DFT results

With MS-PBEl, we obtain for the (110) surface of NbW3 (space group Fm-3m) (9.0 Å film) a computed band gap of 0.00 eV.

With HSEsol, we obtain for the (112̄0) surface plane of ordered Na₀.₅Li₀.₅BeP (space group P3̄m1, #164) (film thickness 3.6 Å) a computed band gap of 2.59 eV.

With HSE06 hybrid DFT, we obtain for CaPdAuAg (space group I4̄m2, #119) a computed band gap of 0.00 eV.

With OFR2, we obtain for the (010) surface of Ga4BNP4 (space group Cm) (5.4 Å film) a computed band gap of 0.51 eV.

Calculations on a (001) surface slab of Au₆Ag₅In (approximately 12 Å in thickness, {110}-oriented in the parent tetragonal frame, palladium in place of the outermost gold) with r2SCAN meta-GGA yield a computed band gap of 0.00 eV.

With HSE06 hybrid DFT, we obtain for the (001) surface plane of Ba₂Cu₄Zn₅ (space group C2/m, #12) (film thickness 18.7 Å) a computed band gap of 0.00 eV.

Calculations on the (101) surface plane of Au₅Zn₄Ge (space group P4/mmm, #123) (film thickness 12.5 Å) with HSE06 hybrid DFT yield a computed band gap of 0.00 eV.

With HISS, we obtain for the (100) surface of NaFeF3 (space group Pnma) (8.5 Å film) a computed band gap of 4.54 eV.

With PBEsol+DMFT, we obtain for the (100) surface of ZrTiAs (space group I4/mmm) (3.7 Å film) a computed band gap of 0.00 eV.

With r2SCAN meta-GGA, we obtain for the (112̄0) surface plane of ordered In₀.₇₅Ga₀.₂₅P₀.₂₅As₀.₇₅ (space group P3m1, #156) (film thickness 6.3 Å) a computed band gap of 1.28 eV.

With GGA-PBEsol, we obtain for MgZn2Se2Te (space group Cmc21) a computed band gap of 1.05 eV.

Calculations on the (110) surface of Ag3CuAl3 (space group I4mm) (8.4 Å film) with HSE06 hybrid DFT yield a computed band gap of 0.00 eV.